Simulation summary

When the gas-phase ion-pair formation e⁻ + GaPhCl2 → GaPhCl⁺ + Cl⁻ + e⁻ is calculated with r²SCAN-D4//ωB97X-D3(BJ) (remark: not checked against measurements), the 0 K thermochemical limit for the reaction is 7.66 eV.

When the reaction NH2Br(g) + e⁻ → NH2⁻(g) + Br(g) is calculated with PBE0-D3(BJ)//ωB97X-D3(BJ) (remark: not checked against measurements), the 0 K thermochemical limit for the reaction is 1.59 eV.

When the reaction TiHF2(g) + e⁻ → TiHF⁺(g) + F(g) + 2e⁻ is calculated with B2GP-PLYP-D3(BJ)//ωB97X-D3(BJ) (remark: not checked against measurements), the 0 K thermochemical limit for the reaction is 14.02 eV.

When the gas-phase dissociative ionization e⁻ + ZnCl(Me-amd) → ZnCl⁺ + Me-amd + 2 e⁻ (Me-amd: N,N'-dimethylacetamidinato) is calculated with ωB97M-V//ωB97X-D3(BJ) (remark: not checked against measurements), the 0 K thermochemical limit for the reaction is 12.57 eV.

We ran PBE0-D3(BJ)//ωB97X-D3(BJ) on the electron-attachment-induced cleavage of vapor-phase BF(OH) into neutral B(OH) and the atomic fluorine anion (remark: not checked against measurements) and found that its 0 K thermochemical limit for the reaction is 2.03 eV.

We ran PBE0-D3(BJ)//ωB97X-D3(BJ) on the gas-phase dissociative ionization e⁻ + SiF3(NHtBu) → SiF3⁺ + NHtBu + 2 e⁻ (remark: not checked against measurements) and found that its 0 K thermochemical limit for the reaction is 13.91 eV.

We ran ωB97M-V//ωB97X-D3(BJ) on the gas-phase DEA process e⁻ + Ge(OH) → Ge + OH⁻ (remark: not checked against measurements; an atom's spin-orbit lowering may be too small) and found that its 0 K thermochemical limit for the reaction is 2.50 eV.

We ran r²SCAN-D4//ωB97X-D3(BJ) on the gas-phase dissociative electron attachment e⁻ + GaCpMe2 → GaMe2⁻ + Cp (remark: not checked against measurements) and found that its 0 K thermochemical limit for the reaction is 1.94 eV.